Simulation summary

rutile GeO2 (P42/mnm), Ga on Ge's site next to Si on Ge's site, charge 0, spin 1/2, about Cs symmetry, nucleus: Ge with 6 O at 1.88 to 1.93 Å, 4.29 Å from the atom with the most spin
functional: DD-PBE0 on HSE06 geometries
⁷³Ge NQCC (eQV_zz/h): 15.7 MHz
Voronoi atomic spin population ρ: -0.001 electrons

monoclinic ZrO2 (P21/c), Ge on Zr's site next to La on Zr's site, charge 0, spin 1/2, about C1 symmetry, nucleus: Ge with 6 O at 1.87 to 2.03 Å, part of the defect, 2.92 Å from the atom with the most spin
functional: DD-PBE0 on HSE06 geometries
remark: a lower, rearranged state exists
⁷³Ge NQCC (eQV_zz/h): 5.68 MHz
Voronoi atomic spin population ρ: -0.004 electrons